DFT results

formula, space group, case, functional, mean radial shift ⟨Δr⟩ of the defect's first neighbours (negative if inward) [angstrom], largest displacement magnitude among host-lattice atoms [angstrom]
Ga₅P₂As₂Sb, Cm, "neutral antisite Sb on the As sublattice (site 1 of 2), 30-atom cell", DFT (PBEsol), 0.132, 0.184
ScGe₂SbTe₅, P3m1, "neutral Te monovacancy (next to 3 Sc), 36-atom cell", r2SCAN+rVV10, 0.127, 0.227
YScFe₄, F4̄3m, "neutral Fe monovacancy, 24-atom cell", DFT (PBEsol), 0.074, 0.134
Ga₆PAs₃Sb₂, P1, "neutral antisite Ga on the As sublattice (site 3 of 3), 24-atom cell", DFT (PBE), -0.026, 0.116
MgAu₂SiO₄, P3̄m1, "neutral Au monovacancy, 32-atom cell", DFT (PBE), -0.562, 0.868
ordered Hf₀.₅Zr₀.₅C, R3̄m, "neutral Zr monovacancy, 28-atom cell", DFT (PBEsol), 0.105, 0.105
ordered Ta₁.₅Nb₀.₅O₅, Amm2, "neutral Ta monovacancy (site 2 of 3), 28-atom cell", DFT (PBEsol), -0.145, 0.866
VCo₄Ni₃Si₄, Pm, "neutral antisite Si on the Ni sublattice (site 3 of 3), 24-atom cell", DFT (PBEsol), 0.004, 0.269
In3Al5P8, Cm, "neutral In-on-P antisite (site 6 of 8), 32-atom cell", DFT (PBEsol), 0.200, 0.315
simple cubic Ge, Pm-3m, "neutral Ge vacancy, 32-atom cell", DFT (PBEsol), 0.055, 0.055
In3GaP2As2, Pm, "neutral In-on-Ga antisite, 32-atom cell", DFT (PBEsol), 0.136, 0.149
Sb2Te3, R-3m, "neutral Te vacancy (6-fold site), 35-atom cell", PBE+D3(BJ), -0.137, 0.161
ordered Sc₀.₈Al₀.₂N, R3̄m, "neutral Sc monovacancy (site 2 of 2), 40-atom cell", DFT (PBE), 0.117, 0.120
ordered AlP₀.₇₅Sb₀.₂₅, Amm2, "neutral antisite Sb on the Al sublattice (next to 2 P and 2 Sb), 32-atom cell", r2SCAN meta-GGA, 0.236, 0.355
W2PtCuAl8, P4/mmm, "neutral Pt-on-Al antisite, 24-atom cell", r2SCAN meta-GGA, -0.050, 0.177
ZnN₂H₄Se, P2₁, "neutral antisite Zn on the Se sublattice, 32-atom cell", DFT (PBEsol), 0.043, 0.224
MoAl2, P4/mmm, "neutral Mo vacancy, under +0.75% of biaxial strain in the (001) plane, 48-atom cell", DFT (PBE), -0.044, 0.104
MoVSSe₃, P3m1, "neutral Se monovacancy (site 3 of 3), 24-atom cell", PBE+D3(BJ), -0.044, 0.055
In2Al3P5, Cm, "neutral Al vacancy (site 1 of 2), 30-atom cell", DFT (PBEsol), -0.187, 0.305
In₂Ga₂AlAs₅, Cm, "neutral antisite Al on the Ga sublattice (site 2 of 2), 30-atom cell", r2SCAN meta-GGA, -0.004, 0.005
HfZrTi₂O₈, I4̄, "neutral antisite Zr on the Ti sublattice (site 2 of 2), 24-atom cell", DFT (PBE), 0.143, 0.165
YSc₂InN₄, R3m, "neutral antisite Y on the Sc sublattice (site 1 of 2), 32-atom cell", DFT (PBEsol), 0.062, 0.071
Hg2SeTe, P3m1, "neutral Se-on-Hg antisite (next to 1 Se and 3 Te), 36-atom cell", DFT (PBEsol), 0.070, 0.223
ordered W₀.₅Mo₀.₅N, Pmm2, "neutral N monovacancy (next to 4 Mo and 2 W), 32-atom cell", DFT (PBEsol), -0.014, 0.040
ordered In₀.₇₅Ga₀.₂₅As, P4̄3m, "neutral antisite In on the As sublattice, 32-atom cell", DFT (PBE), 0.113, 0.137
MgPb₃Se₄, R3̄m, "neutral Pb monovacancy (site 2 of 2), 32-atom cell", r2SCAN meta-GGA, 0.038, 0.112
Cd₅ZnS₆, P3m1, "neutral S monovacancy (site 4 of 6), 48-atom cell", r2SCAN meta-GGA, -0.032, 0.814
B20 CoSi, P213, "neutral Co-on-Si antisite, 32-atom cell", DFT (PBE), 0.002, 0.112
ZrSiC₂, R3m, "neutral antisite C on the Si sublattice, 28-atom cell", DFT (PBEsol), -0.268, 0.274
Ti₂C, Fd3̄m, "neutral Ti monovacancy, 24-atom cell", DFT (PBE), 0.068, 0.069
In₂Ga₂P₃As, R3m, "neutral antisite As on the P sublattice (next to 4 Ga), 32-atom cell", r2SCAN meta-GGA, 0.053, 0.058
AlB2-type HfB2, P6/mmm, "neutral B vacancy, 24-atom cell", r2SCAN meta-GGA, 0.039, 0.039